Within AM05, a Sc dopant on an In site (site 1 of 2) in orthorhombic ordered In0.5Al0.5N (Pmm2, no. 25) (sublattice concentration 1/12) (remark: doubtful: it includes the strain energy of another functional's geometry) is found to have a substitution energy of -3.53 eV.
An Au dopant on a Ga site (4-fold site) in tetragonal Sr2ZnGa3Al4 (P-4m2, no. 115) (sublattice concentration 1/12) was studied in PET-OMAD-S (machine-learned potential), where its substitution energy equals -0.77 eV.
A Bi dopant on a Ga site in hexagonal V2GaC (P6_3/mmc, no. 194) (sublattice concentration 1/8) was studied in r2SCAN, where its substitution energy equals 2.11 eV.
Within HSE06, an Y dopant on a Sc site in B1 scandium monosulfide (sublattice concentration 1/27) is found to have a substitution energy of -0.16 eV.
Within r2SCAN, a Sb dopant on a Sn site (site 2 of 3) in hexagonal LuMn6Sn6 (P6/mmm, no. 191) (sublattice concentration 1/18) is found to have a substitution energy of 0.01 eV.
Within PBEsol, a S dopant on a Se site (site 1 of 3) in monoclinic Cr7Se8 (C2/m, no. 12) (sublattice concentration 1/16) is found to have a substitution energy of -0.45 eV.
A Se dopant on an As site in hexagonal SrAuAs (P6_3/mmc, no. 194) (sublattice concentration 1/8) was studied in PBEsol, where its substitution energy equals 0.08 eV.
Within SevenNet-l3i5 (machine-learned potential), a Se dopant on an O site (6-fold site) in monoclinic Cs2CaCd2O4 (C2/m, no. 12) (sublattice concentration 1/12) is found to have a substitution energy of 1.26 eV.
Within r²SCAN+D3(BJ)-ATM, a C dopant on a N site in tetragonal SrTaNO2 (I4cm, no. 108) (sublattice concentration 1/8) is found to have a substitution energy of 4.40 eV.
Se substituting for P in In5P2AsSb2 (Cm) (1 in 6) was studied in WC (remark: doubtful: it includes the strain energy of another functional's geometry), where its substitution energy equals -0.20 eV.
A Cd dopant on a Cu site (next to 2 Co, 6 Cu and 6 Ti) in tetragonal Ti4CoCu3 (P4mm, no. 99) (sublattice concentration 1/12) was studied in HSE06, where its substitution energy equals 0.52 eV.
Within r2SCAN, Hf substituting for Ti in Ti2Mo (I4/mmm) (1 in 18) is found to have a substitution energy of 0.10 eV.
Sn substituting for As (next to 3 Hf and 3 Ta) in HfTa3C2As2 (P3m1) (1 in 8) was studied in TM (remark: doubtful: the cell isn't fully relaxed), where its substitution energy equals 1.75 eV.
A Nb dopant on a Ti site in tetragonal Ti2CoPd (P4/mmm, no. 123) (sublattice concentration 1/16) was studied in SevenNet-l3i5 (machine-learned potential), where its substitution energy equals 0.61 eV.
Within r2SCAN, a Hg dopant on an Ag site (site 4 of 6) in trigonal AuAg3In2 (P3m1, no. 156) (sublattice concentration 1/24) is found to have a substitution energy of 0.07 eV.
Within PET-OMat-S (machine-learned potential), a Cu dopant on a Ni site (site 3 of 4) in tetragonal Sc2Ni9Ga (P4/mmm, no. 123) (sublattice concentration 1/36) is found to have a substitution energy of 0.05 eV.
Within vdW-DF-C09, N substituting for O (5-fold site) in Na2BaMgP2O8 (P-3) (1 in 24) (remark: doubtful: it includes the strain energy of another functional's geometry) is found to have a substitution energy of 5.11 eV.
A substitutional Be atom (site 1 of 2) in trigonal sulfur (P3_2, no. 145) (sublattice concentration 1/27) was studied in rVV10, where its substitution energy equals -0.16 eV.
A Co dopant on an Ir site (4-fold site) in orthorhombic Y2Ir3PdGa4 (C222, no. 21) (sublattice concentration 1/9) was studied in r2SCAN, where its substitution energy equals 1.26 eV.
Ta substituting for Ti in L12 TiIr3 (Pm-3m) (1 in 8) was studied in r2SCAN, where its substitution energy equals 0.07 eV.
A S dopant on a C site (site 2 of 2) in rhombohedral TiMoC (R3m, no. 160) (sublattice concentration 1/8) was studied in MS-B86bl, where its substitution energy equals 0.92 eV.
Within r2SCAN, a Ge dopant on an In site in rhombohedral Sc3InS (R-3m, no. 166) (sublattice concentration 1/7) is found to have a substitution energy of 0.50 eV.
Within HSE06, a Cu dopant on an Ir site in rhombohedral RuIrNi2Al4 (R-3m, no. 166) (sublattice concentration 1/4) is found to have a substitution energy of 1.56 eV.
Within r²SCAN-L, a Te dopant on a P site (6-fold site) in hexagonal Mo2P3 (P-6m2, no. 187) (sublattice concentration 1/21) (remark: doubtful: it includes the strain energy of another functional's geometry) is found to have a substitution energy of 3.13 eV.
Within PBEsol, a Zr dopant on a W site in tetragonal tungsten digermanide (I4/mmm, no. 139) (sublattice concentration 1/9) is found to have a substitution energy of -1.38 eV.
Within PBEsol, a Zn dopant on a Mg site in tetragonal BaCaMgAu2 (I-4m2, no. 119) (sublattice concentration 1/5) is found to have a substitution energy of 0.20 eV.
Within HSE06, a W dopant on an In site in monoclinic indium disilicate (C2/m, no. 12) (sublattice concentration 1/6) is found to have a substitution energy of 1.87 eV.
A Sb dopant on a Se site (site 4 of 4) in monoclinic TaW3S4Se4 (Cm, no. 8) (sublattice concentration 1/8) was studied in vdW-DF-C09 (remark: doubtful: it includes the strain energy of another functional's geometry), where its substitution energy equals 2.02 eV.
A Hg dopant on a Sc site (site 2 of 4) in rhombohedral Sr3Sc4O9 (R3, no. 146) (sublattice concentration 1/8) was studied in AM05 (remark: doubtful: it includes the strain energy of another functional's geometry), where its substitution energy equals 9.27 eV.
Within HSE06, a Cs dopant on a Rb site in orthorhombic Rb2PdSe2 (Immm, no. 71) (sublattice concentration 1/16) (remark: doubtful: it includes the strain energy of another functional's geometry) is found to have a substitution energy of 0.03 eV.
Within r²SCAN+rVV10, a Cu dopant on a Mn site in hexagonal Nb3MnS6 (P6_322, no. 182) (sublattice concentration 1/4) (remark: doubtful: it includes the strain energy of another functional's geometry) is found to have a substitution energy of 1.85 eV.
A Fe dopant on an In site in rhombohedral IGZO (R3m, no. 160) (sublattice concentration 1/4) was studied in r²SCAN+rVV10, where its substitution energy equals 1.07 eV.